Simulation summary

Formula & Symmetry & Method & Remark & Formation energy [eV per atom] \\
\hline
tetragonal SnRuSr2O6 & No. 127 & LAK & doubtful: it includes the strain energy of another functional's geometry & -2.33 \\